{"formula": "ScTiPbN", "sg": "P-3m1", "xc": "GGA-PBEsol", "bulk modulus [GPa]": 122}
{"formula": "NiTa2Cl12", "sg": "P-1", "xc": "rVV10", "volume [Å³ per atom]": 24}
{"formula": "HfPd9Ga2", "sg": "P4/mmm", "case": "on the lattice of HfPd9Sn2", "xc": "SCAN", "density of states within about 0.4 eV of the Fermi level [states/eV per atom]": 0.632}
{"formula": "C16H4Br4N4", "sg": "P-1", "case": "ε_biax = +2.4% in the (100) plane", "xc": "vdW-DF2", "calculated band gap [eV]": 1.6}